single interstitial Ta atom in a-Si3N4, mean over the most stable site of each cell by r²SCAN (remark: not checked against measurements; a learned potential made the glass; the guest binds to a flaw of the glass in some cells) → (3+/2+) thermodynamic transition level above the valence band edge 0.61 eV, (2+/+) thermodynamic transition level above the valence band edge 1.00 eV
hafnium zirconate (space group Pc, No. 7), Mg–W complex (Mg(Hf)–W(Hf)), atomically ordered alloy, global-minimum geometry for each charge state q by DD-r2SCAN (remark: not checked against measurements) → (−/2−) thermodynamic transition level above the valence band edge 4.15 eV, pressure coefficient of the energy separation from the VBM up to the (-1/-2) level 17 meV/GPa, pressure coefficient of EC − ε(-1/-2) -3 meV/GPa
CO on S's site in free-standing monolayer 1T-HfS2 by r2SCAN+rVV10 with spin–orbit coupling (remark: the same atoms are lower as another defect; such values missed their lab check) → (0/−) thermodynamic transition level above the valence band edge 1.15 eV, (0/−) thermodynamic transition level below the conduction band edge 0.42 eV, (0/-1) transition level referenced to vacuum -5.49 eV, (2+/0) thermodynamic transition level above the valence band edge 0.63 eV, (2+/0) thermodynamic transition level below the conduction band edge 0.93 eV, (+2/0) transition level referenced to vacuum -6.01 eV
bixbyite diindium trioxide (space group Ia-3, No. 206), O-site Se (Se(O)), spin magnetic moments of 0 and 1 μB in charge states +4 and +3, respectively by DD-r2SCAN (remark: it has rearranged away from the named sites; one charge is never the lowest (negative U)) → (4+/3+) thermodynamic transition level above the valence band edge 2.41 eV, (4+/3+) thermodynamic transition level below the conduction band edge 1.11 eV
elemental silicon-I, Au–O complex (Au(Si)–O(i)), spin magnetic moments of 1 and 0 μB in charge states 0 and -1, respectively by HSE → (0/−) thermodynamic transition level above the valence band edge 0.71 eV, (0/−) thermodynamic transition level below the conduction band edge 0.43 eV
cubic CdMg3Te4 (space group P-43m, No. 215), Cd-site Ir (Ir(Cd)), atomically ordered alloy by DD-RSH-CAM (remark: spin-orbit coupling matters here, and is left out; less sure for a partly filled d or f shell; a charge may not be stable) → (2+/+) thermodynamic transition level above the valence band edge 0.25 eV, (2+/+) thermodynamic transition level below the conduction band edge 3.11 eV
rhombohedral barium metatitanate (space group R3m, No. 160), Co interstitial defect (Co(i)) by G₀W₀@r2SCAN + r2SCAN relaxation energies (remark: a lower state may be missing; less sure for a partly filled d or f shell; the host's gap is unsure; not converged with the cell's size; not checked against measurements) → (2+/+) thermodynamic transition level above the valence band edge 2.93 eV
wurtzite aluminium nitride (space group P6_3mc, No. 186), Al-site P (P(Al)), total magnetization (μB): 1 for q = +1, 0 for q = 0, metastable minimum for q = 0 by HISS (remark: one charge is never the lowest (negative U); this method missed its lab check) → (+/0) thermodynamic transition level above the valence band edge 3.97 eV, (+/0) thermodynamic transition level below the conduction band edge 2.65 eV
normal spinel magnesium aluminium oxide, Mg-site Rh (Rh(Mg)) by HSE (remark: less sure for a partly filled d or f shell; the host's gap may be too narrow) → (3+/2+) thermodynamic transition level above the valence band edge 0.60 eV, (3+/2+) thermodynamic transition level below the conduction band edge 6.59 eV, (2+/+) thermodynamic transition level above the valence band edge 1.34 eV, (2+/+) thermodynamic transition level below the conduction band edge 5.84 eV, (+/0) thermodynamic transition level above the valence band edge 2.20 eV, (+/0) thermodynamic transition level below the conduction band edge 4.99 eV
zinc-blende gallium monophosphide, Ga-site Os (Os(Ga)), spin magnetic moments of 0 and 1 μB in charge states +1 and 0, respectively by DD-r2SCAN → (+/0) thermodynamic transition level above the valence band edge 1.00 eV, (+/0) thermodynamic transition level below the conduction band edge 1.36 eV
rutile tin(IV) oxide (space group P4_2/mnm, No. 136), O-site N (N(O)), total magnetization (μB): 1 for q = +4, 2 for q = +3, metastable minimum for q = +4 by HSE (remark: it has rearranged away from the named sites; the same atoms are lower as another defect; one charge is never the lowest (negative U); an unsure charge correction) → (4+/3+) thermodynamic transition level above the valence band edge 0.89 eV, (4+/3+) thermodynamic transition level below the conduction band edge 1.97 eV
Fe_W+O_Se complex, two substituents on neighbouring sites, in isolated free-standing monolayer 2H-WSe2 by dielectric-dependent range-separated hybrid r2SCAN (remark: a charge is only barely stable; such values missed their lab check) → (−/2−) thermodynamic transition level above the valence band edge 2.45 eV, (−/2−) thermodynamic transition level below the conduction band edge 0.13 eV, (-1/-2) transition level referenced to vacuum -3.32 eV